Crystal & Space group & System & Method & Result \\
\hline
MgZnAl4O8 & F-43m & -1% uniaxial strain along [001] & rigid-ion Morse (force field) & E$_{strain}$ 0.374 meV/atom; uniaxial stress (+ tensile, − compressive) -1.265 GPa \\
Ru$_{2}$PtNi & P4mm, tetragonal & under biaxial strain of +1.2% in the (001) plane & MACE-MPA-0 (machine-learned potential) & E$_{strain}$ 4.305 meV/atom; average in-plane stress (σ$_{xx}$ + σ$_{yy}$)/2 (tensile > 0) 4.068 GPa \\